First-principles data

oxygen interstitial close to the amorphous Al2O3/amorphous SiO2 interface, d = 3.4 Å into a-Al2O3 (interface 1), coordination 1 O + 1 Si for charge +1 and 2 Si for charge -2 by r2SCAN meta-GGA (remark: one site in one model; the defect moves or rebonds away from this site; its depth differs with its charge; the same calculation in HSE06 missed its lab check) -> effective electron correlation energy, U_eff, of the defect in charge state 0 1.81 eV
an O vacancy near the interface of amorphous Al2O3 on β-Ga2O3(-201), 5.0 Å into the amorphous Al2O3 from interface 1, at a site bonded to 3 Al by TASK (remark: one site in one model; a lower structure may be missing; the same calculation in HSE06 missed its lab check) -> effective electron correlation energy, U_eff, of the defect in charge state +1 -1.10 eV
O vacancy near the interface of amorphous SiO2 on monolayer MoS2, 6.5 Å from interface 2 in a-SiO2, coordinated by 2 Si by HISS (remark: one site in one model; a nearby site is lower; a lower state of another sort isn't counted; includes a wider rearrangement of the stack; not converged with the cell's size; the same calculation in HSE06 missed its lab check) -> effective electron correlation energy, U_eff, of the defect in charge state +1 -3.04 eV
a Ge dangling bond (backed by three O) near the interface of GeO2 on Ge(111), 5.9 Å into the amorphous GeO2 from interface 2 by TASK (remark: one site in one model; its depth differs with its charge; the same calculation in HSE06 missed its lab check) -> effective electron correlation energy, U_eff, of the defect in charge state 0 0.29 eV
near-interface O vacancy in a-SiO2/β-Ga2O3(-201), 1.7 Å from interface 1 on the β-Ga2O3 side, 3-fold Ga-coordinated site by TASK (remark: one site in one model; a nearby site is lower; a lower state of another sort isn't counted; not converged with the cell's size; the same calculation in HSE06 missed its lab check) -> effective electron correlation energy, U_eff, of the defect in charge state +1 -0.09 eV
C on Hf's site near the interface of monoclinic HfO2(001) on amorphous SiO2, 0.4 Å from interface 2 on the m-HfO2 side, 7-fold O-coordinated site by HSE06 hybrid DFT (remark: one site in one model; includes a wider rearrangement of the stack; its depth differs with its charge; this method missed its lab check) -> effective electron correlation energy, U_eff, of the defect in charge state -1 -1.92 eV
substitutional Ga on the Si site near the interface of Si3N4 on the polar faces of Al0.25Ga0.75N, a-Si3N4, 1.7 Å from interface 1 on metal-polar Al0.25Ga0.75N(0001), site with 4 N neighbours by HSE06 hybrid DFT (remark: one site in one model; involves a charge at which the stack's own anions bond to each other; this method missed its lab check) -> effective electron correlation energy, U_eff, of the defect in charge state 0 0.31 eV
extra carbon atom in an interstitial position near the Al2O3/SiC(0001) boundary (4H polytype), 1.7 Å into the 4H-SiC from interface 2, the C face, (000-1), of 4H-SiC against Al2O3, bonded to 2 C at charge +2, bonded to 2 C + 1 Si at charge -2 by HISS (remark: one site in one model; includes a wider rearrangement of the stack; the defect moves or rebonds away from this site; not converged with the cell's size; the same calculation in HSE06 missed its lab check) -> effective electron correlation energy, U_eff, of the defect in charge state +1 -0.54 eV, effective electron correlation energy, U_eff, of the defect in charge state 0 0.82 eV, effective electron correlation energy, U_eff, of the defect in charge state -1 1.28 eV
V_Ga near the interface of SiO2 on polar Al0.25Ga0.75N surfaces, 3.2 Å into the Al0.25Ga0.75N from interface 1, the metal face, (0001), of Al0.25Ga0.75N against SiO2, site bonded to 4 N by HSE06 hybrid DFT (remark: one site in one model; not converged with the cell's size; this method missed its lab check) -> effective electron correlation energy, U_eff, of the defect in charge state -2 0.84 eV
H interstitial defect near the Al2SiO5–GaN(0001) interface, in GaN, 3.9 Å from the Ga-face GaN(0001)/Al2SiO5 interface (no. 1), bonded to 1 N for q = +1 and 3 Ga for q = -1 by r2SCAN meta-GGA (remark: one site in one model; the H stays a proton, with its electrons on the stack's own atoms; its depth differs with its charge; the same calculation in HSE06 missed its lab check) -> effective electron correlation energy, U_eff, of the defect in charge state 0 -1.24 eV
Ga vacancy near the HfO2/GaN(0001) interface, GaN (0001) Ga-face against HfO2, interface 1, 6.1 Å into GaN, site bonded to 4 N by TASK (remark: one site in one model; a broken-symmetry spin state; the same calculation in HSE06 missed its lab check) -> effective electron correlation energy, U_eff, of the defect in charge state 0 0.80 eV
oxygen interstitial close to the amorphous ZrO2/amorphous Al2O3 interface, amorphous ZrO2 layer, 5.3 Å away from interface 1, bonded to 3 zirconium atom(s) when the charge is +2 and 3 when it is -2 by r2SCAN meta-GGA (remark: one site in one model; not converged with the cell's size; its depth differs with its charge; the same calculation in HSE06 missed its lab check) -> effective electron correlation energy, U_eff, of the defect in charge state -1 -0.62 eV
near-interfacial C atom occupying one Si site in a stack of SiO2 on the polar planes of 4H-SiC, 0.9 Å into the amorphous SiO2 from interface 2, the C face, (000-1), of 4H-SiC against SiO2, at a site bonded to 1 C + 3 O by TASK (remark: one site in one model; the same calculation in HSE06 missed its lab check) -> effective electron correlation energy, U_eff, of the defect in charge state -1 -1.12 eV
oxygen interstitial close to the amorphous HfO2/amorphous Al2O3 interface, amorphous Al2O3 layer, 5.1 Å away from interface 2, bonded to 2 oxygen when the charge is +2 and to 3 aluminum when it is -2 by HSE06 hybrid DFT (remark: one site in one model; includes a wider rearrangement of the stack; the defect moves or rebonds away from this site; not converged with the cell's size; this method missed its lab check) -> effective electron correlation energy, U_eff, of the defect in charge state -1 -1.57 eV
interstitial O near the interface of Al2O3 on cation-terminated In0.5Ga0.5As(001), 0.8 Å into the In0.5Ga0.5As from interface 2, the lower cation-terminated (001) face of In0.5Ga0.5As against Al2O3, bonded to 1 As + 1 In at charge 0, bonded to 1 Ga + 2 In at charge -2 by HSE06 hybrid DFT (remark: one site in one model; this method missed its lab check) -> effective electron correlation energy, U_eff, of the defect in charge state -1 -1.92 eV
oxygen interstitial close to the amorphous La2O3/amorphous SiO2 interface, in a-La2O3, 4.4 Å from interface 1, bonded to 2 La + 1 Si for q = +2 and 2 La + 1 Si for q = -2 by r2SCAN meta-GGA (remark: one site in one model; includes a wider rearrangement of the stack; the defect moves or rebonds away from this site; not converged with the cell's size; its depth differs with its charge; the same calculation in HSE06 missed its lab check) -> effective electron correlation energy, U_eff, of the defect in charge state +1 -0.84 eV, effective electron correlation energy, U_eff, of the defect in charge state 0 1.49 eV